gaseous Nb(SH), name: (sulfanyl)niobium by ωB97X-D3(BJ) → Nb–S separation 2.343 Å